Calculated properties

Within r2SCAN, triclinic HInO4Se in P-1, no. 2 is found to have a vibrational free energy at 50 K of 100 meV per atom, a vibrational free energy at 100 K of 98 meV per atom, a vibrational free energy at 200 K of 87 meV per atom, a vibrational free energy at 298 K of 70 meV per atom, a vibrational free energy at 600 K of -17 meV per atom and a vibrational free energy at 1000 K of -184 meV per atom.

rhombohedral HoRbSe2 in R-3m, no. 166 was studied in r2SCAN+rVV10, where its vibrational free energy at 50 K equals 20 meV per atom, its vibrational free energy at 100 K equals 14 meV per atom, its vibrational free energy at 200 K equals -13 meV per atom, its vibrational free energy at 298 K equals -51 meV per atom, its vibrational free energy at 600 K equals -213 meV per atom and its vibrational free energy at 1000 K equals -488 meV per atom.

HoCoGe in Pnma was studied in r2SCAN, where its vibrational free energy at 50 K equals 27 meV per atom, its vibrational free energy at 100 K equals 23 meV per atom, its vibrational free energy at 200 K equals 3 meV per atom, its vibrational free energy at 298 K equals -29 meV per atom, its vibrational free energy at 600 K equals -170 meV per atom and its vibrational free energy at 1000 K equals -416 meV per atom.

Within r2SCAN+U, Sc2Ti4O9 in Cc is found to have a vibrational free energy at 50 K of 68 meV per atom, a vibrational free energy at 100 K of 67 meV per atom, a vibrational free energy at 200 K of 61 meV per atom, a vibrational free energy at 298 K of 48 meV per atom, a vibrational free energy at 600 K of -29 meV per atom and a vibrational free energy at 1000 K of -186 meV per atom.

tetragonal AlInSrTe4 in P4/nbm, no. 125 was studied in r2SCAN+rVV10, where its vibrational free energy at 50 K equals 22 meV per atom, its vibrational free energy at 100 K equals 14 meV per atom, its vibrational free energy at 200 K equals -14 meV per atom, its vibrational free energy at 298 K equals -53 meV per atom, its vibrational free energy at 600 K equals -219 meV per atom and its vibrational free energy at 1000 K equals -497 meV per atom.

La2ZnPdO6 in P21/c was studied in r2SCAN, where its vibrational free energy at 50 K equals 56 meV per atom, its vibrational free energy at 100 K equals 54 meV per atom, its vibrational free energy at 200 K equals 43 meV per atom, its vibrational free energy at 298 K equals 24 meV per atom, its vibrational free energy at 600 K equals -73 meV per atom and its vibrational free energy at 1000 K equals -259 meV per atom.

tetragonal Ag5O4PSe in P4/nmm, no. 129 was studied in r2SCAN, where its vibrational free energy at 50 K equals 51 meV per atom, its vibrational free energy at 100 K equals 46 meV per atom, its vibrational free energy at 200 K equals 25 meV per atom, its vibrational free energy at 298 K equals -4 meV per atom, its vibrational free energy at 600 K equals -133 meV per atom and its vibrational free energy at 1000 K equals -361 meV per atom.

rhombohedral CrInO3 in R-3, no. 148 was studied in r2SCAN+U, where its vibrational free energy at 50 K equals 70 meV per atom, its vibrational free energy at 100 K equals 68 meV per atom, its vibrational free energy at 200 K equals 61 meV per atom, its vibrational free energy at 298 K equals 47 meV per atom, its vibrational free energy at 600 K equals -31 meV per atom and its vibrational free energy at 1000 K equals -191 meV per atom.

orthorhombic IrNbSi in Pnma, no. 62 was studied in r2SCAN, where its vibrational free energy at 50 K equals 43 meV per atom, its vibrational free energy at 100 K equals 41 meV per atom, its vibrational free energy at 200 K equals 27 meV per atom, its vibrational free energy at 298 K equals 4 meV per atom, its vibrational free energy at 600 K equals -108 meV per atom and its vibrational free energy at 1000 K equals -315 meV per atom.

tetragonal F4FeSr in I4/mcm, no. 140 was studied in r2SCAN+U, where its vibrational free energy at 50 K equals 42 meV per atom, its vibrational free energy at 100 K equals 39 meV per atom, its vibrational free energy at 200 K equals 23 meV per atom, its vibrational free energy at 298 K equals -1 meV per atom, its vibrational free energy at 600 K equals -119 meV per atom and its vibrational free energy at 1000 K equals -333 meV per atom.

monoclinic B3KO9Zn4 in P2/c, no. 13 was studied in r2SCAN, where its vibrational free energy at 50 K equals 87 meV per atom, its vibrational free energy at 100 K equals 85 meV per atom, its vibrational free energy at 200 K equals 74 meV per atom, its vibrational free energy at 298 K equals 56 meV per atom, its vibrational free energy at 600 K equals -30 meV per atom and its vibrational free energy at 1000 K equals -196 meV per atom.

trigonal Br6LiRhTl2 in P-3m1, no. 164 was studied in r2SCAN+rVV10, where its vibrational free energy at 50 K equals 19 meV per atom, its vibrational free energy at 100 K equals 10 meV per atom, its vibrational free energy at 200 K equals -23 meV per atom, its vibrational free energy at 298 K equals -66 meV per atom, its vibrational free energy at 600 K equals -244 meV per atom and its vibrational free energy at 1000 K equals -539 meV per atom.

AgAl5Te8 in P-42m was studied in r2SCAN+rVV10, where its vibrational free energy at 50 K equals 29 meV per atom, its vibrational free energy at 100 K equals 23 meV per atom, its vibrational free energy at 200 K equals -1 meV per atom, its vibrational free energy at 298 K equals -36 meV per atom, its vibrational free energy at 600 K equals -184 meV per atom and its vibrational free energy at 1000 K equals -441 meV per atom.

monoclinic sodium indium double tungstate (NaInW2O8) in P2/c, no. 13 was studied in r2SCAN, where its vibrational free energy at 50 K equals 70 meV per atom, its vibrational free energy at 100 K equals 68 meV per atom, its vibrational free energy at 200 K equals 59 meV per atom, its vibrational free energy at 298 K equals 42 meV per atom, its vibrational free energy at 600 K equals -45 meV per atom and its vibrational free energy at 1000 K equals -215 meV per atom.

Within r2SCAN, rhombohedral HfO6Sr4 in R-3c, no. 167 is found to have a vibrational free energy at 50 K of 48 meV per atom, a vibrational free energy at 100 K of 45 meV per atom, a vibrational free energy at 200 K of 32 meV per atom, a vibrational free energy at 298 K of 9 meV per atom, a vibrational free energy at 600 K of -99 meV per atom and a vibrational free energy at 1000 K of -301 meV per atom.

tetragonal AgGaHg2S4 in I-42m, no. 121 was studied in r2SCAN, where its vibrational free energy at 50 K equals 29 meV per atom, its vibrational free energy at 100 K equals 22 meV per atom, its vibrational free energy at 200 K equals -4 meV per atom, its vibrational free energy at 298 K equals -40 meV per atom, its vibrational free energy at 600 K equals -193 meV per atom and its vibrational free energy at 1000 K equals -455 meV per atom.

trigonal Cu2InO4Sc in P-3m1, no. 164 was studied in r2SCAN, where its vibrational free energy at 50 K equals 60 meV per atom, its vibrational free energy at 100 K equals 57 meV per atom, its vibrational free energy at 200 K equals 46 meV per atom, its vibrational free energy at 298 K equals 26 meV per atom, its vibrational free energy at 600 K equals -71 meV per atom and its vibrational free energy at 1000 K equals -257 meV per atom.

Within r2SCAN, orthorhombic AgF7Sr3 in Cmcm, no. 63 is found to have a vibrational free energy at 50 K of 36 meV per atom, a vibrational free energy at 100 K of 32 meV per atom, a vibrational free energy at 200 K of 15 meV per atom, a vibrational free energy at 298 K of -12 meV per atom, a vibrational free energy at 600 K of -138 meV per atom and a vibrational free energy at 1000 K of -365 meV per atom.

Within r2SCAN, orthorhombic S3ScU in Cmcm, no. 63 is found to have a vibrational free energy at 50 K of 37 meV per atom, a vibrational free energy at 100 K of 34 meV per atom, a vibrational free energy at 200 K of 18 meV per atom, a vibrational free energy at 298 K of -8 meV per atom, a vibrational free energy at 600 K of -131 meV per atom and a vibrational free energy at 1000 K of -352 meV per atom.

Within r2SCAN, monoclinic MgS2Zn in Cm, no. 8 is found to have a vibrational free energy at 50 K of 43 meV per atom, a vibrational free energy at 100 K of 40 meV per atom, a vibrational free energy at 200 K of 26 meV per atom, a vibrational free energy at 298 K of 2 meV per atom, a vibrational free energy at 600 K of -112 meV per atom and a vibrational free energy at 1000 K of -322 meV per atom.

Within r2SCAN, rhombohedral AgHf2O12P3 in R-3c, no. 167 is found to have a vibrational free energy at 50 K of 86 meV per atom, a vibrational free energy at 100 K of 84 meV per atom, a vibrational free energy at 200 K of 72 meV per atom, a vibrational free energy at 298 K of 55 meV per atom, a vibrational free energy at 600 K of -32 meV per atom and a vibrational free energy at 1000 K of -199 meV per atom.

K2CO3 in P21/c was studied in r2SCAN, where its vibrational free energy at 50 K equals 81 meV per atom, its vibrational free energy at 100 K equals 78 meV per atom, its vibrational free energy at 200 K equals 63 meV per atom, its vibrational free energy at 298 K equals 40 meV per atom, its vibrational free energy at 600 K equals -63 meV per atom and its vibrational free energy at 1000 K equals -252 meV per atom.

rhombohedral Na8O6U in R-3, no. 148 was studied in r2SCAN+rVV10, where its vibrational free energy at 50 K equals 47 meV per atom, its vibrational free energy at 100 K equals 45 meV per atom, its vibrational free energy at 200 K equals 34 meV per atom, its vibrational free energy at 298 K equals 12 meV per atom, its vibrational free energy at 600 K equals -92 meV per atom and its vibrational free energy at 1000 K equals -289 meV per atom.

triclinic AuCl8H2Tl in P-1, no. 2 was studied in r2SCAN+rVV10, where its vibrational free energy at 50 K equals 56 meV per atom, its vibrational free energy at 100 K equals 50 meV per atom, its vibrational free energy at 200 K equals 27 meV per atom, its vibrational free energy at 298 K equals -5 meV per atom, its vibrational free energy at 600 K equals -142 meV per atom and its vibrational free energy at 1000 K equals -380 meV per atom.

low-temperature monoclinic BaBiO3 in P21/c was studied in r2SCAN, where its vibrational free energy at 50 K equals 41 meV per atom, its vibrational free energy at 100 K equals 37 meV per atom, its vibrational free energy at 200 K equals 20 meV per atom, its vibrational free energy at 298 K equals -7 meV per atom, its vibrational free energy at 600 K equals -131 meV per atom and its vibrational free energy at 1000 K equals -353 meV per atom.

Within r2SCAN+rVV10, monoclinic Ac2NaTe4Tl in P2/m, no. 10 is found to have a vibrational free energy at 50 K of 13 meV per atom, a vibrational free energy at 100 K of 3 meV per atom, a vibrational free energy at 200 K of -32 meV per atom, a vibrational free energy at 298 K of -79 meV per atom, a vibrational free energy at 600 K of -269 meV per atom and a vibrational free energy at 1000 K of -581 meV per atom.

monoclinic Mn2NbSe6 in C2/m, no. 12 was studied in r2SCAN+rVV10, where its vibrational free energy at 50 K equals 27 meV per atom, its vibrational free energy at 100 K equals 22 meV per atom, its vibrational free energy at 200 K equals 1 meV per atom, its vibrational free energy at 298 K equals -32 meV per atom, its vibrational free energy at 600 K equals -176 meV per atom and its vibrational free energy at 1000 K equals -427 meV per atom.

Within r2SCAN+rVV10, rhombohedral germanium(II) selenide (GeSe) in R-3m, no. 166 is found to have a vibrational free energy at 50 K of 25 meV per atom, a vibrational free energy at 100 K of 20 meV per atom, a vibrational free energy at 200 K of -3 meV per atom, a vibrational free energy at 298 K of -38 meV per atom, a vibrational free energy at 600 K of -187 meV per atom and a vibrational free energy at 1000 K of -445 meV per atom.

Within r2SCAN+rVV10, monoclinic CuGaSeTe in Cc, no. 9 is found to have a vibrational free energy at 50 K of 26 meV per atom, a vibrational free energy at 100 K of 21 meV per atom, a vibrational free energy at 200 K of -2 meV per atom, a vibrational free energy at 298 K of -36 meV per atom, a vibrational free energy at 600 K of -184 meV per atom and a vibrational free energy at 1000 K of -440 meV per atom.

Within r2SCAN+rVV10, hexagonal Er5Sb3 in P6_3/mcm, no. 193 is found to have a vibrational free energy at 50 K of 19 meV per atom, a vibrational free energy at 100 K of 12 meV per atom, a vibrational free energy at 200 K of -15 meV per atom, a vibrational free energy at 298 K of -55 meV per atom, a vibrational free energy at 600 K of -220 meV per atom and a vibrational free energy at 1000 K of -499 meV per atom.

tetragonal AgCuSiTe4Zn in I-4, no. 82 was studied in r2SCAN+rVV10, where its vibrational free energy at 50 K equals 25 meV per atom, its vibrational free energy at 100 K equals 18 meV per atom, its vibrational free energy at 200 K equals -8 meV per atom, its vibrational free energy at 298 K equals -45 meV per atom, its vibrational free energy at 600 K equals -202 meV per atom and its vibrational free energy at 1000 K equals -470 meV per atom.

Within r2SCAN, trigonal O6PtRu2 in P-3m1, no. 164 is found to have a vibrational free energy at 50 K of 77 meV per atom, a vibrational free energy at 100 K of 76 meV per atom, a vibrational free energy at 200 K of 69 meV per atom, a vibrational free energy at 298 K of 57 meV per atom, a vibrational free energy at 600 K of -16 meV per atom and a vibrational free energy at 1000 K of -167 meV per atom.